First-principles data

DFT-LDA run on AgAlS2 (space group C2/c) finished: formation enthalpy = -0.76 eV atom⁻¹